Simulation summary

the aqueous cleavage of the Si-N bond of Si(OPO(OH)2)(OH)2-NHSiH3 (a cluster model of nitride in phosphoric acid) by water, 3 further explicit waters, in pure water, associative path by r2SCAN-D4/SMD//B3LYP-D4 (remark: this method missed its lab check; ωB97M-V's Si-N barriers are far below those from measured etch rates) -> activation free energy at 25 °C (largest rise from the reactants or any earlier minimum) 35.3 kJ/mol, log10 of the pseudo-first-order Eyring rate constant per bond in s⁻¹ at 25 °C in pure water 6.6
aqueous Si–N hydrolysis (cluster: Si(NH₂)₃-N(CH₃)₂, model for: SiCN, reagent: H2O, assisting species: H₃PO₄), 3 added explicit waters, c(etchant) = 1 mol/L, along the associative path by ωB97M-V/SMD//B3LYP-D4 (remark: this method missed its lab check; probably overstates the barrier, as another protonated group would leave first; ωB97M-V's Si-N barriers are far below those from measured etch rates) -> Gibbs free energy barrier at 25 °C (largest rise from the reactants or any preceding minimum, including off-path minima) 79.3 kJ/mol, lg(k/s⁻¹) per bond from Eyring theory at 25 °C and c(etchant) = 1 mol/L -1.1
the aqueous cleavage of the Si-Si bond of SiH3-SiH3 (a cluster model of silicon) by NH3, 3 further explicit waters, etchant at 1 mol/L, direct path with no adduct by DLPNO-CCSD(T)/CBS//B3LYP-D4 plus ωB97M-V/SMD solvation (remark: this method missed its lab check) -> activation free energy at 25 °C (largest rise from the reactants or any earlier minimum) 155.9 kJ/mol, lg(k/s⁻¹) per bond from Eyring theory at 25 °C and c(etchant) = 1 mol/L -14.5
the aqueous cleavage of the Si-Cl bond of Si(OSiH3)(OH)2-Cl (a cluster model of SiO2 with leftover Cl) by water, 3 further explicit waters, in pure water, an alternative to the lowest path found, associative path by PBE0-D3(BJ)/SMD//B3LYP-D4 (remark: this method missed its lab check) -> activation free energy at 25 °C (largest rise from the reactants or any earlier minimum) 44.5 kJ/mol
aqueous reaction of water with the SiGe model cluster GeH(OH)₂-SiH₃ that breaks the Ge–Si bond, direct reaction in pure water with 3 more waters included explicitly, no intermediate adduct by PBE0-D3(BJ)/SMD//B3LYP-D4 (remark: this method missed its lab check; ωB97M-V's barriers for Ge and SiGe are far above those from measured etch rates) -> activation free energy at 25 °C (largest rise from the reactants or any earlier minimum) 156.1 kJ/mol, log10 of the pseudo-first-order Eyring rate constant per bond in s⁻¹ at 25 °C in pure water -14.5
aqueous oxidation of the Si-Si bond of Si(SiH3)2(OH)-SiH3 (a cluster model of silicon) by peracetic acid with HF, 3 further explicit waters, etchant at 1 mol/L, its parts already together, an alternative to the lowest path found, one-step oxidation by ωB97M-V/SMD//B3LYP-D4 (remark: this method missed its lab check) -> activation free energy at 25 °C (largest rise from the reactants or any earlier minimum) 94.2 kJ/mol
H₃PO₄-mediated In–As bond scission in the InAs model cluster InCl₂(H₂O)-AsH₂ in water, 3 additional explicit waters, etchant concentration 1 mol/L, via initial coordination of the entering group to the metal by ωB97M-V/C-PCM//B3LYP-D4 (remark: this method missed its lab check; the metal has fewer neighbors than in many solids, so may react far more easily than its film; the metal may hold too few waters; ωB97M-V's barriers on metals are below measured ones) -> activation free energy at 25 °C (largest rise from the reactants or any earlier minimum) 77.5 kJ/mol, lg(k/s⁻¹) per bond from Eyring theory at 25 °C and c(etchant) = 1 mol/L -0.8
hydrolytic cleavage of the Si-Si bond of Si(SiH₃)(OH)₂-SiH₃ in liquid water (cluster model for Si), 3 additional explicit water molecules, pure water, associative pathway, not the lowest one found by DLPNO-CCSD(T)/CBS//B3LYP-D4 plus ωB97M-V/SMD solvation (remark: this method missed its lab check) -> activation free energy at 25 °C (largest rise from the reactants or any earlier minimum) 108.1 kJ/mol
aqueous-phase oxidation by peroxyacetic acid of the Si-Si bond in silicon modeled as a SiH₂(OH)-SiH₃ cluster, stepwise oxidation mechanism, 3 additional explicit waters, etchant concentration 1 mol/L by LC-ωPBE-D3(BJ)/SMD//B3LYP-D4 (remark: this method missed its lab check) -> activation free energy at 25 °C (largest rise from the reactants or any earlier minimum) 101.8 kJ/mol, lg(k/s⁻¹) per bond from Eyring theory at 25 °C and c(etchant) = 1 mol/L -5.0
aqueous SiH₃-Br + H2O reaction (Si–Br cleavage assisted by HF), 3 added explicit waters, c(etchant) = 1 mol/L, associative path instead of the lowest path located by r2SCAN-D4/SMD//B3LYP-D4 (remark: this method missed its lab check) -> activation free energy at 25 °C (largest rise from the reactants or any earlier minimum) 43.5 kJ/mol
combined attack of HF and H₃O⁺ on a NbO(OH)₂-ONbO(OH)₂ cluster representing Nb₂O₅ with Nb–O bond rupture in aqueous medium, 3 further explicit waters, etchant at 1 mol/L, its parts already together, a second alternative to the lowest path found, a path on which the metal first binds the new group by r2SCAN-D4/SMD//B3LYP-D4 (remark: this method missed its lab check; rough, as a constrained structure stands in for a saddle; the metal has fewer neighbors than in many solids, so may react far more easily than its film; the metal may hold too few waters; ωB97M-V's barriers on metals are below measured ones; forms with a further bridge, which can be much lower, were left out) -> activation free energy at 25 °C (largest rise from the reactants or any earlier minimum) 41.3 kJ/mol
aqueous cleavage of the Sb-O bond of Sb(OH)2-OSb(OH)2 (a cluster model of the native oxide of a III-V compound of Sb) by HF2⁻, 3 added explicit waters, c(etchant) = 1 mol/L, associative path instead of the lowest path located by r2SCAN-D4/SMD//B3LYP-D4 (remark: this method missed its lab check; rough, as a constrained structure stands in for a saddle) -> activation free energy at 25 °C (largest rise from the reactants or any earlier minimum) 23.7 kJ/mol
Ga–Sb bond oxidation in GaCl₂(H₂O)-SbH₂ (GaSb cluster model) by aqueous H₂O₂, stepwise oxidation mechanism, 3 additional explicit waters, etchant concentration 1 mol/L by LC-ωPBE-D3(BJ)/SMD//B3LYP-D4 (remark: this method missed its lab check; B3LYP-D4 and ωB97M-V disagree, so the saddle may be misplaced; the metal has fewer neighbors than in many solids, so may react far more easily than its film; the metal may hold too few waters; ωB97M-V's barriers on metals are below measured ones) -> activation free energy at 25 °C (largest rise from the reactants or any earlier minimum) 125.0 kJ/mol, lg(k/s⁻¹) per bond from Eyring theory at 25 °C and c(etchant) = 1 mol/L -9.1
Ge–Ge bond scission in the Ge model cluster GeH₂(OH)–GeH₃ by F⁻(aq), 3 added explicit waters, c(etchant) = 1 mol/L, associative path instead of the lowest path located by r2SCAN-D4/SMD//B3LYP-D4 (remark: this method missed its lab check; rough, as a constrained structure stands in for a saddle; ωB97M-V's barriers for Ge and SiGe are far above those from measured etch rates) -> activation free energy at 25 °C (largest rise from the reactants or any earlier minimum) 109.5 kJ/mol
aqueous cleavage of the Sb-O bond of Sb(OH)2-OSb(OH)2 (a cluster model of the native oxide of a III-V compound of Sb) by acid hydrolysis with H3O⁺, 3 added explicit waters, c(etchant) = 1 mol/L, along the associative path by LC-ωPBE-D3(BJ)/SMD//B3LYP-D4 (remark: this method missed its lab check; probably too high, as the hydronium must stay beside the bond) -> activation free energy at 25 °C (largest rise from the reactants or any earlier minimum) 24.4 kJ/mol, lg(k/s⁻¹) per bond from Eyring theory at 25 °C and c(etchant) = 1 mol/L 8.5
aqueous-phase oxidation of SiH(SiH₃)F-SiH₃ (a model cluster for silicon) by HO₂⁻ at the Si-Si bond, stepwise oxidation mechanism, 3 additional explicit waters, etchant concentration 1 mol/L by PBE0-D3(BJ)/SMD//B3LYP-D4 (remark: this method missed its lab check; rough, as its top isn't a saddle) -> Gibbs free energy barrier at 25 °C (largest rise from the reactants or any preceding minimum, including off-path minima) 36.9 kJ/mol, lg(k/s⁻¹) per bond from Eyring theory at 25 °C and c(etchant) = 1 mol/L 6.3
attack of water that breaks the Si–Si bond of the SiGe cluster model Si(GeH₃)(SiH₃)(OH)-SiH₃ in the aqueous phase, 3 additional explicit water molecules, pure water, associative pathway, not the lowest one found by LC-ωPBE-D3(BJ)/SMD//B3LYP-D4 (remark: this method missed its lab check) -> activation free energy at 25 °C (largest rise from the reactants or any earlier minimum) 122.6 kJ/mol
aqueous cleavage of the Si-Br bond of Si(SiH3)3-Br (a cluster model of silicon after a halogen's etch) by HO2⁻ (keeping its O-O bond), 3 added explicit waters, c(etchant) = 1 mol/L, associative path instead of the lowest path located by ωB97M-V/SMD//B3LYP-D4 (remark: this method missed its lab check; rough, as a constrained structure stands in for a saddle) -> activation free energy at 25 °C (largest rise from the reactants or any earlier minimum) 34.1 kJ/mol
aqueous oxidation of the Si-Ge bond of SiH-Ge at a corner of a ten-atom cage cut from silicon and capped with H, as on a (111) face, with Si elsewhere (a cluster model of SiGe) by H2O2, 3 extra explicit H2O, [etchant] = 1 M, one-step oxidation, not the lowest path found by ωB97M-V/C-PCM//B3LYP-D4 (remark: this method missed its lab check; ωB97M-V's barriers for Ge and SiGe are far above those from measured etch rates) -> activation free energy at 25 °C (largest rise from the reactants or any earlier minimum) 152.7 kJ/mol
the aqueous oxidation of the Ge-Ge bond of GeH(GeH3)2-GeH3 (a cluster model of germanium) by peracetic acid, 3 further explicit waters, etchant at 1 mol/L, one-step oxidation by PBE0-D3(BJ)/SMD//B3LYP-D4 (remark: this method missed its lab check; B3LYP-D4 and ωB97M-V disagree, so the saddle may be misplaced; ωB97M-V's barriers for Ge and SiGe are far above those from measured etch rates) -> activation free energy at 25 °C (largest rise from the reactants or any earlier minimum) 127.8 kJ/mol, lg(k/s⁻¹) per bond from Eyring theory at 25 °C and c(etchant) = 1 mol/L -9.6
reaction of HCl with the tin silicate model compound Sn(OH)₃-OSi(OH)₃ to break the Sn–O bond under aqueous conditions, route starting with metal binding of the new group, in 1 M pre-associated etchant with 3 extra explicit solvent waters by ωB97M-V/C-PCM//B3LYP-D4 (remark: this method missed its lab check; the metal has fewer neighbors than in many solids, so may react far more easily than its film; the metal may hold too few waters; ωB97M-V's barriers on metals are below measured ones; forms with a further bridge, which can be much lower, were left out) -> activation free energy at 25 °C (largest rise from the reactants or any earlier minimum) 58.1 kJ/mol, lg(k/s⁻¹) per bond from Eyring theory at 25 °C and c(preassociated etchant) = 1 mol/L 2.6
NH₃-mediated Ta–O bond scission in the Ta₂O₅ model cluster TaO(OH)₂-OTaO(OH)₂ in water, 3 additional explicit waters, etchant concentration 1 mol/L, via initial coordination of the entering group to the metal by PBE0-D3(BJ)/SMD//B3LYP-D4 (remark: this method missed its lab check; the metal has fewer neighbors than in many solids, so may react far more easily than its film; the metal may hold too few waters; ωB97M-V's barriers on metals are below measured ones; forms with a further bridge, which can be much lower, were left out) -> activation free energy at 25 °C (largest rise from the reactants or any earlier minimum) 62.6 kJ/mol, lg(k/s⁻¹) per bond from Eyring theory at 25 °C and c(etchant) = 1 mol/L 1.8
aqueous cleavage of the Si-N bond of Si(OH)3-N(SiH3)2 (a cluster model of silicon nitride) by NH2OH (by its O), 3 added explicit waters, c(etchant) = 1 mol/L, along the associative path by ωB97M-V/C-PCM//B3LYP-D4 (remark: this method missed its lab check; ωB97M-V's Si-N barriers are far below those from measured etch rates) -> activation free energy at 25 °C (largest rise from the reactants or any earlier minimum) 85.3 kJ/mol, lg(k/s⁻¹) per bond from Eyring theory at 25 °C and c(etchant) = 1 mol/L -2.2
HF-mediated B–N bond scission in the SiBN model cluster B(OH)₂-NHSiH₃ in water, 3 added explicit waters, c(etchant) = 1 mol/L, associative path instead of the lowest path located by ωB97M-V/C-PCM//B3LYP-D4 (remark: this method missed its lab check) -> activation free energy at 25 °C (largest rise from the reactants or any earlier minimum) 84.7 kJ/mol